DFT results

Q: What does DFT-HSE06 give for La on Hf's site next to Sc on Hf's site in HfO2 [Pca21] (remark: the host may rearrange around La_Hf–Sc_Hf(+1))?
A: The net spin moment (charge +1) is 1 μB.

Q: What does RPA+ on HSE06's orbitals give for interstitial indium diffusion in zirconium oxide ZrO2 (monoclinic, q = +1) (remark: this method missed its lab check)?
A: The migration barrier (within the (1 0 0) plane) is 2.15 eV.

Q: What does DFT-r2SCAN give for the (012) surface of lutetium copper oxide Lu3CuO6 [P-1] (O termination above O and LuO)?
A: The surface energy is 1.3 J/m².

Task: estimate the DFT-r2SCAN result for a configurationally random alloy of Ru0.5Mn0.5Si [P213].
Answer: mean sizes of spin moments in atomic spheres (Ru) 0.17 μB, mean sizes of spin moments in atomic spheres (Mn) 2.72 μB and mean sizes of spin moments in atomic spheres (Si) 0.07 μB